Calculated properties

Q: What does r2SCAN give for KLi2SbSe3S (Cm)?
A: The cell volume per atom is 26.7 Å^3/atom.

Task: estimate the LDA result for Ru5Ni (P-6m2) (uniaxially strained by +3.6% along [1-100]).
Answer: N(E) within ~0.2 eV of E_F 0.977 states/eV per atom

Q: What does PBEsol on HSE06 bands + SOC give for MgGeN2 (P3m1) (-2% uniaxial strain along [0001])?
A: The direction-averaged μ_e at 300 K is 615.4 cm2/V·s, the electron mobility along the stress direction at 300 K is 494.0 cm2/V·s and the average μ_e perpendicular to the stress direction at T = 300 K is 676.1 cm2/V·s.

Q: What does HSE06 give for Ga3AsP2 (Cmc21) (remark: doubtful: it includes the strain energy of another functional's geometry)?
A: The ΔH_f is -0.49 eV atom⁻¹.

Q: What does HSE06 give for Sr2WO5 (C2/c) (+2.4% biaxial strain in (001), no Poisson relaxation)?
A: The mean NN distance is 2.069 Å, the smallest first-neighbour distance of tungsten is 1.916 Å and the maximum distance from W to its first-shell neighbors is 1.932 Å.

Q: What does MS-PBEl give for Ta2NbCN2 (Pm)?
A: The N(E) within ~0.2 eV of E_F is 0.219 states/eV per atom.

Q: What does EAM (force field) give for ordered W0.8Mo0.2 (Fmmm) (uniaxially strained by +0.8% along [010])?
A: The lowest q = 0 optical phonon frequency ν_opt (minus sign if imaginary) is 77.78 cm^-1.

Q: What does PBEsol give for Ti2VAlN2 (Imm2)?
A: The arithmetic mean of the Voigt and Reuss shear moduli is 87.51 GPa, the E_VRH is 227.7 GPa, the Drude ħω_p (rms average over x, y and z) is 3.037 eV, the bulk resistivity × MFP, directional mean is 14.56 10⁻¹⁶ Ω m², the Poisson's ratio ν_H in the Hill approximation is 0.301 and the polycrystalline longitudinal sound velocity is 7.978 km/s.

Q: What does MACE-MPA-0 (machine-learned potential) give for NbMo3 (Fm-3m)?
A: The polycrystalline longitudinal sound velocity is 6.692 km/s, the transverse wave speed c_T in a polycrystalline solid is 3.241 km/s and the θ_D from elastic constants is 427.8 K.

Q: What does HSE06 give for NiCo2In3 (P4/mmm) (remark: doubtful; without LO-TO splitting)?
A: The ω_max(Γ) is 174 cm^-1.

Q: What does PBEsol give for Mg3Cd2HgS6 (C2/m)?
A: The static dielectric constant is 8.9.

Q: What does PBEsol give for CuFeI4 (I-4) (remark: not the ground state)?
A: The lowest q = 0 optical phonon frequency ν_opt (minus sign if imaginary) is 40.10 cm^-1.